First-principles data

When SiH on SiCl-precovered Rh(111) (7.0 SiCl/nm²) (lateral cell area: 1.01 nm²) is calculated with rev-vdW-DF2 (remark: this method missed its lab check on clean surfaces), the formation energy (against SiH4(g) and H2(g)) is -1.82 eV and the change in adsorption energy from the clean surface (positive if weaker) is 0.03 eV.
When substitutional F on the O site in amorphous In-Zn-O (In:Zn = 2:1) (site average, EF at the conduction-band edge, referenced to ½F2 and ½O2) is calculated with r2SCAN (remark: a learned potential made the glass; not checked against measurements; some sites trap no further electrons), the formation energy (charge +1) is -1.78 eV.